DFT results

At the DFT (PBEsol) level, wurtzite-derived Mg2PN3 shows a formation energy per atom of -1.08 eV/atom. According to DFT (PBEsol), UAs2 (space group Pnma, no. 62) has a formation energy per atom of -0.52 eV/atom. In experiments on UAs2 (P4/nmm), the formation enthalpy is -251 kJ/mol (298 K). At the HSE06 hybrid DFT level, Zn2Si2P3Bi (space group C2, no. 5) shows a formation energy per atom of -0.18 eV/atom. At the r2SCAN meta-GGA level, LaNb2Si2C (space group P4/mmm, no. 123) shows a formation energy per atom of -0.69 eV/atom. According to r2SCAN meta-GGA, Ta3SnSi (space group Cmmm, no. 65) has a formation energy per atom of -0.16 eV/atom. At the DFT-LDA level, C12H16Cl2AgN4O8 (space group P-1, no. 2) shows a formation energy per atom of -0.23 eV/atom. According to HSE06 hybrid DFT, NiPt2Cu3 (space group Pmmm, no. 47) (remark: doubtful) has a formation energy per atom of -0.20 eV/atom. At the PET-MAD-S 1.6 (machine-learned potential) level, LaAg2Al2 (space group I4/mmm) (remark: doubtful: it relaxed to a cell whose proportions differ from the given one's by over 8%) shows a formation energy per atom of -0.39 eV/atom. At the DFT-LDA level, Ti3Co3GeSi2 (space group P-6) (remark: doubtful: it includes the strain energy of another functional's geometry) shows a formation energy per atom of -0.83 eV/atom. According to DFT (PBEsol), Co5Ru4 (space group I4/mmm, no. 139) has a formation energy per atom of 0.14 eV/atom. According to MACE-MPA-0 (machine-learned potential), TaCrIr6 (space group P4/mmm, no. 123) has a formation energy per atom of -0.44 eV/atom. According to r2SCAN meta-GGA, Zr5B4 (space group R-3m, no. 166) has a formation energy per atom of -0.44 eV/atom. At the r2SCAN-L level, NbRu4Al3 (space group I4/mmm) (remark: doubtful: it includes the strain energy of another functional's geometry) shows a formation energy per atom of -0.68 eV/atom. At the WC level, InAlNSb (space group P3m1, no. 156) (remark: doubtful: it includes the strain energy of another functional's geometry) shows a formation energy per atom of -0.23 eV/atom. According to r2SCAN meta-GGA, MgCd6Se5Te2 (space group R3m) has a formation energy per atom of -0.76 eV/atom. At the DFT (PBEsol) level, HfZr2TiN2 (space group Pm) shows a formation energy per atom of -1.40 eV/atom. According to HSE06 hybrid DFT, MnNbZn4 (space group F-43m) (remark: doubtful: it includes the strain energy of another functional's geometry) has a formation energy per atom of -0.03 eV/atom. At the DFT (PBEsol) level, ScRhGa (space group Pnma, no. 62) shows a formation energy per atom of -0.87 eV/atom. At the PBEsol+D3 level, CsRb3P2Cl10 (space group Pmm2) (remark: doubtful: it includes the strain energy of another functional's geometry) shows a formation energy per atom of -1.49 eV/atom. According to RPA@r2SCAN, Ca2ZnWO6 (space group R3) (remark: doubtful: it includes the strain energy of another functional's geometry) has a formation energy per atom of -2.65 eV/atom. At the MACE-MPA-0 (machine-learned potential) level, Mg2ZnSnO4 (space group C2/m, no. 12) shows a formation energy per atom of -1.88 eV/atom. At the SCAN level, Au2SiSe3 (space group Cmc21, no. 36) shows a formation energy per atom of -0.23 eV/atom. According to DFT-LDA, Sc5Ga3N8 (space group P2/m) (remark: doubtful: it includes the strain energy of another functional's geometry) has a formation energy per atom of -1.53 eV/atom. At the r2SCAN meta-GGA level, Cs6H4ClF (space group C2/m) shows a formation energy per atom of -1.01 eV/atom.